Calculated properties

We ran HSE06 on a neutral nitrogen self-interstitial in KH2N [No. 18] (32 atoms/cell) and found that its computed largest spacing between adjacent energy levels near the Fermi level is 2.892 eV, its computed energy separation between the highest filled and lowest empty states is 2.892 eV and its M_tot per cell is 1 Bohr magnetons.
We ran SevenNet-l3i5 (machine-learned potential) on Co2Pd3Ni2 [R3m] and found that its minimum optical phonon frequency ω_min at the Γ point (imaginary modes negative) is 46.39 cm^-1.
We ran BLYP on a (010)-oriented surface of LaO2 [No. 71] (13.2 Å thick film) and found that its ionization potential (IP) is 4.4 eV.
When Pd2Sn4Sb [No. 166] is calculated with SevenNet-0 (machine-learned potential), the incompressibility is 56 GPa.
We ran r2SCAN on Zr2CoPt [No. 26] and found that its incompressibility is 162 GPa.
We ran mBEEF on Pb substituting for Mg in MgPd4Zn3 [P4/mmm] (12.5% Pb) and found that its N(E) within ~0.4 eV of EF is 0.235 states/eV per atom.
We ran LDA on a (110)-oriented surface of ordered Mg0.5Zn0.5Zr2 [No. 123] (8.9 Å thick film) (remark: doubtful: it includes the strain energy of another functional's geometry) and found that its surface formation energy is 1.9 J/m^2.
When a (001)-oriented surface of SrAl2TiO6 [No. 15] (8.3 Å thick film) is calculated with TM, the ionization potential (IP) is 5.9 eV.
When Si substituting for Al (site 2 of 2) in InAlO3 [R3] (1 in 8) is calculated with r2SCAN, the substitution energy is 2.6 eV.
We ran r2SCAN on a (11-20)-oriented surface of Rh3NiGa2 [No. 164] (4.2 Å thick film) (remark: doubtful) and found that its N(E) within ~0.2 eV of EF is 0.679 states/eV per atom.
We ran r2SCAN on a (100)-oriented surface of MgNiSi [No. 129] (9.6 Å thick film) and found that its surface formation energy is 1.3 J/m^2.
We ran HISS on a (100)-oriented surface of perovskite InCrO3 (5.4 Å thick film) (remark: not the ground state; doubtful: it includes the strain energy of another functional's geometry) and found that its surface formation energy is 1.7 J/m^2.
We ran MS-PBEl on Pb3SnSSe3 [No. 38] and found that its computed energy separation between the highest filled and lowest empty states is 0.129 eV.
We ran MACE-MPA-0 (machine-learned potential) on Mo substituting for Ti in Ti2AlC MAX phase [P63/mmc] (1 in 16) and found that its substitution energy is 0.7 eV.
When a (100)-oriented surface of Ir2PdSi2 [No. 127] (14.0 Å thick film) is calculated with SevenNet-0 (machine-learned potential), the surface formation energy is 1.1 J/m^2.
When substitutional tin on the palladium site in padmaite (PdBiSe) (on 1 of 8 sublattice sites) is calculated with r2SCAN, the N(E) within ~0.4 eV of EF is 0.326 states/eV per atom.